Computed values

[r2SCAN+rVV10 on r2SCAN geometries] hydroxylated monoclinic HfO₂(1̄11) (2.3 terminal and 2.3 bridging OH per nm²) with OH replaced by Cl at 0.8 per nm², recoil ejection of Hf from the surface, θ = 0° kick along the outward normal to Hf, anchored by 6 Hf-O and 1 Hf-Cl bonds, 1.91 Å below the highest atom, 1.31 nm² cell, 0 K (remark: not checked against measurements): energy cost of removing a neutral hafnium atom with all atomic positions fixed = 25.27 eV